{"formula": "Zn2Ca", "sg": "Imma, No. 74", "xc": "r2SCAN", "incompressibility [GPa]": 50}
{"formula": "MgFe2O9P2", "sg": "Pnma, No. 62", "xc": "r2SCAN+U", "incompressibility [GPa]": 79}